Calculated properties

1. rhombohedral actinium rhodium hydride (AcRhH₆) (R3̄m): r2SCAN shifted to the HSE06 gap long-wavelength index of refraction 2.39, optical dielectric constant 5.72, real refractive index (589 nm) 2.52, optical anisotropy Δn in the long-wavelength limit 0.005, refractive-index anisotropy at 589 nm 0.006, ν_d 13
2. monoclinic lanthanum cobalt gold nitride (La₆CoAu₂N) (P2₁/c): r2SCAN cobalt electric field gradient (V_zz) -3.41 ×10²¹ V/m², Co quadrupolar asymmetry parameter η_Q 0.32, magnitude of the Co quadrupole coupling constant 34.6 MHz, highest-frequency Co NQR line 7.35 MHz, nitrogen electric field gradient (V_zz) -0.30 ×10²¹ V/m², N quadrupolar asymmetry parameter η_Q 0.38